Calculated properties

Within r2SCAN+rVV10, ScMnLiS3 (No. 182) is found to have a largest site-resolved magnetic moment of 4.25 Bohr magnetons, a μ_0M_s of 0.00 T and an energy gain of the FM state over the most stable alternative spin configuration of -95 meV per magnetic atom.
CdTl2GeTe4 (No. 121) was studied in DFT-r2SCAN, where its modulus of elasticity in shear equals 11 GPa and its E-modulus equals 29 GPa.